Calculated properties

zinc telluride in R3̄m, two-dimensional (2D) nanosheet, 2 layers | LDA | cleavage energy 0.3 J/m2
Sr5MgIn4 in P4/mmm, (110) surface, 8.6 Å film | PBEsol | surface energy 0.6 J/m2